First-principles data

According to WC, YLa3N (Pm-3m, no. 221) (keeping the La3InN lattice) has a density of states within about 0.2 eV of the Fermi level of 0.964 states/eV per atom.
At the DFT (PBEsol) level, Al2Rh4NbTi (Pmm2, no. 25) (keeping the TiNbCo4Al2 lattice) shows a density of states within about 0.2 eV of the Fermi level of 0.625 states/eV per atom.
At the DFT (PBE) level, Cu4MgS5 (R3m, no. 160) shows a density of states within about 0.2 eV of the Fermi level of 0.803 states/eV per atom.
According to DFT (PBEsol), L12 PtNi3 (Pm-3m, no. 221) has a density of states within about 0.2 eV of the Fermi level of 1.624 states/eV per atom, a mean Fermi velocity of 2.568 10⁵ m/s, a spin polarisation near the Fermi level of -61.63 % and a largest spin moment on one atom of 0.706 μB.
According to DFT (PBEsol), GaCuSi (P4/nmm, no. 129) (biaxial ε∥ = -4.5%, (001) plane) has a density of states within about 0.2 eV of the Fermi level of 0.300 states/eV per atom.
According to rev-vdW-DF2, MoTiSe4 (P-6m2, no. 187) (shear strain of +1.5% between the [0001] and [11-20] directions) (remark: doubtful) has a density of states within about 0.2 eV of the Fermi level of 0.223 states/eV per atom.
According to DFT (PBE), a sheet of TiReS3Se has a density of states within about 0.2 eV of the Fermi level of 0.317 states/eV per atom.
At the DFT (LDA) level, hexagonal TaB2 shows a density of states within about 0.2 eV of the Fermi level of 0.317 states/eV per atom and a mean Fermi velocity of 8.985 10⁵ m/s.
At the revPBE level, Co9Fe (P-6m2, no. 187) shows a density of states within about 0.2 eV of the Fermi level of 0.914 states/eV per atom, a spin polarisation near the Fermi level of -65.70 % and a largest spin moment on one atom of 2.452 μB.
According to DFT (LDA), SnAuNi2 (P4/mmm, no. 123) (biaxial ε∥ = +1.2%, (001) plane) has a density of states within about 0.2 eV of the Fermi level of 0.493 states/eV per atom, a mean Fermi velocity of 4.321 10⁵ m/s, an energy relative to the unstrained cell of 1.444 meV/atom and a mean in-plane stress, positive in tension of 1.248 GPa.
At the DFT (PBE) level, C15 Zn2Zr (Fd-3m, no. 227) (under 2.5 GPa pressure) shows a density of states within about 0.2 eV of the Fermi level of 1.254 states/eV per atom.
According to PBEsol+D3(BJ), PbAgLi2 (F-43m, no. 216) has a density of states within about 0.2 eV of the Fermi level of 0.249 states/eV per atom and a mean Fermi velocity of 10.67 10⁵ m/s.